{"compound": "the gas-phase ion-pair formation e⁻ + GaCl2(NH3) → GaCl2⁻ + NH3⁺ + e⁻", "method": "CCSD(T)//ωB97X-D3(BJ)", "remark": "not checked against measurements", "thermochemical threshold energy at 0 K [eV]": 7.98}
{"compound": "hexagonal Sb3ZnZr5", "space_group": "P6_3/mcm", "system": "crystal structure from r2SCAN", "method": "PBEsol + Boltzmann transport with a constant mean free path", "remark": "the same calculation in r2SCAN missed its lab check", "ordinary weak-field Hall coefficient at 295 K (negative if electron-like) (field along a) [×10⁻¹⁰ m³/C]": 5.43, "ordinary weak-field Hall coefficient at 295 K (negative if electron-like) (field along c) [×10⁻¹⁰ m³/C]": -18.0, "ordinary weak-field Hall coefficient at 295 K (negative if electron-like) (averaged over directions) [×10⁻¹⁰ m³/C]": -2.38}
{"compound": "a-InGaZnO4 surface, OH coverage 6.9 nm⁻²", "system": "reaction O-Si(OEt)3* + H2O → O-Si(OH)(OEt)2* + EtOH (co-reactant's ligand exchange; following O-H* + Si(OEt)4 → O-Si(OEt)3* + EtOH; the grafted Si is bonded to one O of the surface), 1.16 nm² simulation cell", "method": "HSE06-D3(BJ)//r²SCAN+rVV10", "remark": "not checked against measurements; one patch of a glass that a learned potential made", "adsorption energy before reaction (negative if bound) [eV]": -0.88, "reaction energy (from the separated reactants to the separated products) [eV]": 0.22, "reaction energy (from the separated reactants to the separated products, at the best site found) [eV]": 0.00, "reaction energy (from the separated reactants to the adsorbed products, before desorption) [eV]": -0.51, "desorption energy of the gaseous product [eV]": 0.73}
{"compound": "monoclinic HfO2, space group P21/c, doped with barium (3.12% of cation sites) and containing 1.56% compensating oxygen vacancies", "system": "Hf31BaO63 SQS supercell, one configuration, matched to the polar phase's (111) plane at -1% biaxial strain, own lowest-energy orientation", "method": "r²SCAN+rVV10", "mean Bader charge of Ba [e]": 1.54, "mean Bader charge of Hf [e]": 2.72, "mean Bader charge of O [e]": -1.36}
{"compound": "hydrogenated amorphous silicon carbonitride (a-SiCN:H, 21 at.% H, Si46N32C26H28 cell)", "system": "reaction Si-N + HF → Si-F + H-N of one molecule with one Si-N bond, one representative 1.79 Å bond, attacked Si coordinated by 3 N and 1 C, leaving N by 3 Si at 116° and 120° to that bond", "method": "r²SCAN+rVV10", "remark": "barely checked against measurements; the glass is a bond-switching model; this glass's gap and easiest reactions may be those of defects; probably about 0.2 eV too low, to judge by coupled cluster on molecules; the attacked bond doesn't fully break; a higher saddle may lie on the way", "transition-state energy (relative to the free gas and the empty glass) [eV]": 0.76, "activation barrier (from the molecule's lowest state beside the bond) [eV]": 1.51}
{"compound": "hcp Ru(0001) / 7 C atoms nm⁻² / hcp Ru(0001)", "system": "listed in order from bottom to top, close-packed rows aligned in plane", "method": "RPBE", "remark": "the same calculation in r2SCAN missed its lab check; an idealized interface", "work of separation (at the weakest cut) [J/m²]": 3.90}
{"compound": "CH3CH(CH3)OH(ads) → CH3CH(CH3)O(ads) + H(ads) on Si-terminated C54-phase TiSi2(111)", "method": "optB88-vdW//rev-vdW-DF2", "remark": "the same calculation in rev-vdW-DF2 missed its lab check", "activation barrier from the adsorbed reactant [eV]": 0.41, "energy of the transition state relative to the gas-phase reactant [eV]": -0.21}
{"compound": "clean copper (111) surface", "system": "reaction BuCCH → C6H9* + H* (by C-H scission; BuCCH = 1-hexyne), 0.88 nm² periodic slab model", "method": "r²SCAN+rVV10", "remark": "not checked against measurements", "reaction energy (from the separated reactants to the adsorbed products) [eV]": -1.56}
{"compound": "Ruddlesden-Popper phase Ca3Hf2O7", "system": "(001) film at 0% biaxial strain, space group Cmc21, the ideal Ruddlesden-Popper cell's axes a ≤ b", "method": "r²SCAN+rVV10", "remark": "not checked against measurements", "lattice constant a [Å]": 4.003, "lattice constant b [Å]": 4.003, "lattice constant c [Å]": 19.742, "volume per formula unit [Å³]": 158.17, "mean bond angle at the anions that join octahedra [degrees]": 147.3}
{"compound": "bare Mo(110)", "system": "reaction Mo(NtBu)2(NMe2)2 → Mo(NtBu)2(NMe2)* + NMe2* (Mo(NtBu)2(NMe2)2 = bis(tert-butylimido)bis(dimethylamido)molybdenum) at a full inhibitor layer of butylphosphonic acid (bound by BuPO3H2 → PC4H10O3* + ½ H2; 5.9 per nm²), less one molecule per cell,, 1.54 nm² cell, gas at 10 Pa", "method": "transition-state theory on optB88-vdW//r²SCAN+rVV10", "remark": "not checked against measurements; a surface atom is drawn up, over an unknown barrier; from a constrained structure, not a true saddle; its electronic state is in doubt; the inhibitors move aside, over an unknown barrier; the reference layer relaxed to a lower form; the top may be a constrained point on the way into the layer; with estimated vibrations", "log10 of the rate constant of the reaction from the adsorbed state in s⁻¹ (250 °C)": -70.6}
{"compound": "the aqueous cleavage of the Ga-As bond of Ga(OH)2(H2O)-AsH2 (a cluster model of GaAs) by HCl", "system": "3 further explicit waters, etchant at 1 mol/L, its parts already together, direct path with no adduct", "method": "LC-ωPBE-D3(BJ)/SMD//B3LYP-D4", "remark": "this method missed its lab check; includes the metal's uptake of water; the metal may hold too few waters", "Gibbs energy of the reactant complex relative to the separated reactants (25 °C) [kJ/mol]": -24.6, "Gibbs energy of the first transition state relative to the separated reactants (H transfer, 25 °C) [kJ/mol]": 24.5, "Gibbs energy of the intermediate relative to the separated reactants (with the bond whole and no new group other than water on the metal, 25 °C) [kJ/mol]": -8.9, "Gibbs energy of the second transition state relative to the separated reactants (Ga-Cl forms and Ga-As breaks, 25 °C) [kJ/mol]": -1.3, "Gibbs energy of the product complex relative to the separated reactants (25 °C) [kJ/mol]": -42.5}
{"compound": "c-boron arsenide", "system": "iron in an interstitial position, charge q = 0, 2S = 2, n_def = 1×10²⁰ cm⁻³", "method": "HSE06 (partly with r²SCAN force constants) + T-matrix and Boltzmann transport", "remark": "the same calculation in r2SCAN missed its lab check; leaves out scattering by the defect's spin or reorientation; from a small supercell, whose images affect the defect strongly", "lattice thermal conductivity at 200 K [W/(m K)]": 219, "lattice thermal conductivity at 400 K [W/(m K)]": 123, "lattice thermal conductivity at 600 K [W/(m K)]": 95.9}
{"compound": "amorphous indium-tin-zinc oxide with a cation ratio of In:Sn:Zn = 3:1:2", "method": "r2SCAN", "remark": "a learned potential made the glass; not checked against measurements; sensitive to soft modes", "ionic part of the static dielectric constant": 10.7}
{"compound": "single Mo adatom on Ta(110) with Zr in a quarter of its top layer", "method": "RPBE", "remark": "not checked against measurements; the added element's arrangement is assumed", "hopping diffusion barrier in the easiest direction [eV]": 1.348}
{"compound": "amorphous SiO2 with 4.1 OH/nm², functionalized by O-H* + MoOF4 → O-MoOF3* + HF", "system": "H2 adsorbed, 1.45 nm² periodic slab model", "method": "r²SCAN+rVV10", "remark": "one patch of a glass that a learned potential made; the slab has a lower form", "shortest distance from the molecule's H to the surface's Si [Å]": 3.41, "net Bader charge of the adsorbed molecule [e]": 0.00}
{"compound": "aqueous cleavage of the Si-N bond of Si(NH2)2-NH in the ring Si(NH2)2NH(SiH2NH)2 (a cluster model of silicon nitride) by HF with H3O⁺", "system": "1 M pre-complexed etchant, +3 explicit H2O, associative route", "method": "r²SCAN-D4/SMD//B3LYP-D4", "remark": "this method missed its lab check; the change with temperature is unreliable; probably overstates the barrier, as another protonated group would leave first; another path, with a much lower barrier, may be taken instead; ωB97M-V's Si-N barriers are far below those from measured etch rates", "log10 of the Eyring rate per bond in s⁻¹ (80 °C, 1 mol/L of preassociated etchant)": 9.4}